MgAgAs (space group P4/nmm, #129) | HSE06 | near-Fermi-level density of states (DOS, window half-width ≈ 0.4 eV): 0.046 states/eV per atom
Sr<sub>2</sub>SiGeO<sub>6</sub> (space group Pmma, #51), SL with (m, n) = (2, 2) | PBEsol | average electron effective mass: 0.25 m₀
SrPd<sub>2</sub>GaSi (space group P4/nmm, #129) | PBEsol | near-Fermi-level density of states (DOS, window half-width ≈ 0.4 eV): 0.568 states/eV per atom
BaSrPb<sub>4</sub> (space group P2/m, #10), SL with (m, n) = (1, 1) | PET-OMAD-S (machine-learned potential) (remark: doubtful: it relaxed to a cell whose proportions differ from the given one's by over 8%) | mean atomic volume: 35 Å³ per atom
Sn<sub>3</sub>Pb<sub>3</sub>S<sub>2</sub>Te<sub>4</sub> (space group Pm, #6) | HSEsol | calculated VBM–CBM gap: 0.3 eV
MgZnS<sub>2</sub> (space group P3m1, #156), SL with (m, n) = (1, 1) | PBEsol | Θ<sub>D</sub> (elastic): 334.9 K
Zn<sub>2</sub>In<sub>2</sub>As<sub>2</sub>SeS (space group Pm, #6), SL with (m, n) = (1, 1) | HSE06 | mean bond length at the S site for 4-fold coordination: 2.505 Å | mean bond length at the Se site for 4-fold coordination: 2.581 Å
MnSeTe, nanosheet, bilayer, 0° twist, Se atop Te | r2SCAN+rVV10 | near-Fermi-level density of states (DOS, window half-width ≈ 0.2 eV): 0.382 states/eV per atom | spin polarisation in the vicinity of the Fermi level: 77.78 % | max. atomic spin moment m<sub>s</sub>: 3.509 μB | interlayer binding energy of the bilayer: 0.229 J/m2
Ti2Ta2Ru2Co3Ni3 (space group R3m), 1 + 1 superlattice | r2SCAN+rVV10 (remark: doubtful: it includes the strain energy of another functional's geometry) | formation energy: -0.2 eV atom⁻¹
Ta<sub>8</sub>MnFeP<sub>2</sub> (space group P422, #89), SL with (m, n) = (1, 1) | PBEsol+SOC | net spin moment: 0.1 Bohr magnetons per atom
VSnO4 (space group Cmmm), 1 + 1 superlattice | AM05 | net spin moment: 0.2 Bohr magnetons per atom
Ba<sub>3</sub>Sr<sub>3</sub>Sn<sub>2</sub>O<sub>2</sub> (space group R-3m, #166), SL with (m, n) = (2, 2) | r2SCAN | mean atomic volume: 30 Å³ per atom
Rb<sub>2</sub>Pt<sub>3</sub>Se<sub>2</sub>S<sub>2</sub> (space group Fmm2, #42), SL with (m, n) = (1, 1) | optB88-vdW | reciprocal of the direction-averaged inverse hole effective mass: 0.792 m₀
TiNbC (space group P-3m1, #164), SL with (m, n) = (4, 4) | MS-B86bl | near-Fermi-level density of states (DOS, window half-width ≈ 0.4 eV): 0.708 states/eV per atom
rubidium fluoride (space group Cmcm, #63) | HSE06+BSE | lowest direct exciton binding energy: 1.435 eV | E<sub>opt</sub> (first bright exciton): 6.637 eV | refractive index n at 589 nm with electron-hole interaction: 1.535 [measured: RbF (Fm-3m): exciton binding energy = 0.8 eV; RbF (cubic, Fm-3m): refractive index = 1.396 (at 589 nm)]
NbMoSe<sub>4</sub> (space group R3m, #160), SL with (m, n) = (4, 4) | rev-vdW-DF2 | near-Fermi-level density of states (DOS, window half-width ≈ 0.4 eV): 0.395 states/eV per atom